First-principles data

C (carbon) (Fd3̄m, no. 227), Cu interstitial (Cuᵢ) by DD-RSH-CAM -> shortest Cu–C bond length, q = +1 1.72 angstrom, shortest Cu–C bond length, q = 0 1.67 angstrom, shortest Cu–C bond length, q = -2 1.71 angstrom
the reaction SiCl3I* → SiCl2I* + Cl* on Si-terminated CoSi2(111) by harmonic transition-state theory on optB88-vdW//rev-vdW-DF2 (remark: the same calculation in rev-vdW-DF2 missed its lab check on barriers) -> decadic logarithm of the forward rate coefficient in s⁻¹ at 200 °C 1.6, decadic logarithm of the forward rate coefficient in s⁻¹ at 300 °C 3.7, decadic logarithm of the forward rate coefficient in s⁻¹ at 400 °C 5.1, log10 of the reverse rate constant in s⁻¹ at 300 °C, per site at unit coverages -2.9, log10 of the reaction probability per gas-surface collision at 300 °C -8.2